First-principles data

We ran r²SCAN+D3(BJ) on francium barium strontium fluoride (Fr$_2$BaSrF$_6$) (space group Fm$\bar{3}$m) (+2% biaxial strain in the (111) plane) and found that its energy relative to the unstrained cell is 2.741 meV/atom and its mean in-plane stress, positive in tension is 0.952 GPa.

We ran DFT-PBEsol on Ti$_4$C$_2$GeAl (space group P$\bar{6}$m2) (remark: without LO-TO splitting) and found that its highest zone-center phonon frequency is 657 cm-1.

When Cd$_3$PClI$_2$ (space group Pm) is calculated with DFT-PBEsol, the lowest optical phonon at the zone centre (negative if imaginary) is 24.43 cm⁻¹.

We ran DFT-PBEsol on trigonal Mg4SSeTe2 (space group No. 156) and found that its hole mass (harmonic mean over directions) is 0.505 m_e, its shear modulus (Hill average) is 12.44 GPa, its Young's modulus (Hill average) is 33.97 GPa, its elastic constant C11 is 60.75 GPa and its elastic constant C12 is 34.61 GPa.

When Be4SiC3N8 (space group C2) is calculated with DFT-HSE06 (remark: doubtful: it includes the strain energy of another functional's geometry), the energy of mixing from BeCN2 and BeSiN2 in the I-42d structure is 223.8 meV/atom.

When the W-Ir compound WIr (space group I4$_1$/amd) is calculated with DFT-r2SCAN, the resistivity times mean free path, ρλ (in the basal plane) is 8.266 10⁻¹⁶ Ω m² and the resistivity times mean free path, ρλ (along c) is 5.604 10⁻¹⁶ Ω m².

We ran rev-vdW-DF2 on barium strontium calcium selenide (BaSr$_2$CaSe$_4$) (space group P2/m) (-3% uniaxial strain along [100]) and found that its lowest optical phonon at the zone centre (negative if imaginary) is 59.98 cm⁻¹.

We ran HISS on niobium tungsten boride (Nb$_2$WB$_6$) (space group R$\bar{3}$m) and found that its bulk modulus is 318 GPa.